Calculated properties

Mg3Zn in P63/mmc by r2SCAN meta-GGA → ωp,min over all directions 5.99 eV, maximum plasma frequency over all directions 6.42 eV, r.m.s. velocity on the Fermi surface 9.94 10⁵ m/s, ρ0λ 13.0 10⁻¹⁶ Ω m², resistivity–mean free path product along the most favorable axis 12.7 10⁻¹⁶ Ω m², ρ0λ along the worst transport axis 13.8 10⁻¹⁶ Ω m²